| Formula | Space group | System | experiment | Method | Remark | Result |
|---|---|---|---|---|---|---|
| TeMoO6 | P4/mbm | at 10 GPa | - | r2SCAN | doubtful | hole mass (harmonic mean over directions) 1.710 m_e |
| MnZn3 | Pm-3m | - | - | PBE | not the ground state | net moment 0.7 μB per atom |
| GeSi4C5 | Cm | uniaxial strain ε = +3% along [010] | - | PBE | - | longest distance from Si to its first shell of neighbours 1.934 Å; mean transverse strain -0.452 % |
| Mn2FePd3 | Cmmm | - | - | PBE | - | net moment 1.8 μB per atom |
| Al2Sc2YN5 | Immm | - | - | SevenNet-0 (machine-learned potential) | - | lowest optical phonon at the zone centre (negative if imaginary) -231.3 cm⁻¹ |
| ScGaSi2O7 | C2 | - | - | mBJ | - | calculated smallest direct gap 6.048 eV |
| ZnMg6Se7 | R-3m | - | - | PW91 | - | energy of formation -1.2 eV per atom |
| TiGeO4 | P-421m | - | - | PBE | - | energy of formation -2.3 eV per atom |
| Sn2CaO5 | Cmcm | - | - | LDA | - | volume 14 Å³ per atom |
| Sn2SSe | - | sheet, ε_yy = +3.2%, other strain components zero, y in-plane and ⊥ shortest lattice vector | - | PBE | - | mean distance to the nearest neighbour 2.677 Å; height between the outermost atoms 8.412 Å; shortest distance from S to its first shell of neighbours 2.614 Å; longest distance from S to its first shell of neighbours 2.705 Å |
| rhombohedral FeLaO3 | R-3c | - | FeLaO3 (Pnma): ordered moment = 4.6 μB (for Fe) | PW91 | - | largest spin moment on one atom 3.712 μB |
| NiCoGe4 | P4/nmm | - | - | PBE | - | volume 16 Å³ per atom |